Calculated properties

the gas-phase protolysis Sn(CH3)4 + PH3 → Sn(CH3)3(PH2) + CH4 | r²SCAN-D4//ωB97X-D3(BJ) | reaction enthalpy at 298 K -63.5 kJ/mol
gas-phase oxidative addition Cu(hfac) + HI → CuH(hfac)I, hfac: hexafluoroacetylacetonate | PBE0-D3(BJ)//ωB97X-D3(BJ) (remark: the same calculation in ωB97M-V missed its lab check on transition metals' reaction enthalpies; a species has a lower, rearranged form; a species is a high-lying triplet, not what would really form) | reaction enthalpy at 298 K 100.7 kJ/mol
gas-phase formation of Co(SiCl$_3$)(CO)$_3$ and SiCl$_3$CH$_2$CHCH$_2$ from Co(CH$_2$CHCH$_2$)(CO)$_3$ and Si$_2$Cl$_6$ by silylation | PW6B95-D3(BJ)//ωB97X-D3(BJ) (remark: not checked against measurements; an atom bridges the metal and another atom in the product) | reaction enthalpy at 298 K -4.5 kJ/mol
protonolysis reaction BCl(OH)$_2$(g) + H$_2$O(g) → B(OH)$_3$(g) + HCl(g) | ωB97M-V//ωB97X-D3(BJ) | reaction enthalpy at 298 K -42.7 kJ/mol | Gibbs energy of reaction at 100 °C and 1 bar -37.6 kJ/mol | Gibbs energy of reaction at 200 °C and 1 bar -36.3 kJ/mol | Gibbs energy of reaction at 300 °C and 1 bar -35.0 kJ/mol | Gibbs energy of reaction at 400 °C and 1 bar -33.7 kJ/mol